1. (010) Pb2 S3 Sn1 surface (Pmmn), slab thickness = 6.2 Å: BLYP (remark: doubtful: it includes the strain energy of another functional's geometry) surface energy σ 0.31 J/m^2
2. Cu1 O2 (R-3m), freestanding sheet, 1 monolayer: MACE-MPA-0 (machine-learned potential) (remark: doubtful: it includes the strain energy of another functional's geometry) formation energy per atom -0.24 eV/atom
3. (100) Cd2 O1 Se1 surface (Cmc2_1), slab thickness = 5.6 Å: DFT-PBEsol E_vac − E_VBM 5.38 eV
4. O4 Sn2 Ti1 (P4_2/mbc), Ca atom occupying a Sn lattice site, 1 of 8 replaced: DFT (LDA) (remark: doubtful: it includes the strain energy of another functional's geometry) energy of substitution -3.37 eV
5. (11-20) Ba1 Ir1 surface (R-3m), slab thickness = 8.7 Å: DFT-PBEsol calculated band gap Eg 0.00 eV
6. (100) Al1 Co2 U2 surface (P4/mbm), slab thickness = 14.0 Å: GAM (remark: doubtful) calculated band gap Eg 0.00 eV
7. ordered NiSe0.5S1.5 (P-3m1), freestanding sheet, 2 ML: DFT (LDA) E_vac − EF 5.54 eV
8. Nb12 Ta1 V1 Zr2 (Imm2): DFT-PBEsol calculated band gap Eg 0.00 eV
9. (110) Mg1 N2 Zr1 surface (I4_1/amd), slab thickness = 14.1 Å: r2SCAN+rVV10 calculated Eg (direct) 1.183 eV
10. B4 O7 Pb1 (Pmn2_1), In atom occupying a Pb lattice site, 1 of 4 replaced: N12 (remark: doubtful: it includes the strain energy of another functional's geometry) energy of substitution 1.46 eV
11. Pd1 Se2 (P2_1/c), Te atom occupying a Se lattice site, Te doping level: 6.25%: DD-RSH-CAM calculated widest gap in the density of states around EF 1.071 eV, calculated energy gap between occupied and unoccupied states 1.071 eV; vs observed: undoped Pd1 Se2 (distorted pyrite-type orthorhombic, Pbca): band gap = 0.4 eV
12. stibnite Sb2S3 (Pnma), freestanding sheet, 2 ML: r2SCAN+D3(BJ) conduction-band effective mass 0.26 m_0
13. Ba1 Cu2 Si1 (R-3m), Ni atom occupying a Cu lattice site, 1 of 16 replaced: DFT-PBEsol energy of substitution -0.40 eV
14. ordered Ta0.5Nb0.5C (P4/nmm), neutral Nb on the Ta site, 32-atom simulation cell: DFT-HSE06 N(E) within ~0.4 eV of EF 0.277 states/eV per atom
15. Bi2 In1 Sb1 Te6 (Imm2): MACE-MPA-0 (machine-learned potential) frequency of the lowest Γ-point optical mode (negative values denote imaginary frequencies) 15.29 1/cm
16. (110) Ta5 W1 surface (P4/mmm), slab thickness = 6.9 Å: DFT-HSE06 calculated band gap Eg 0.00 eV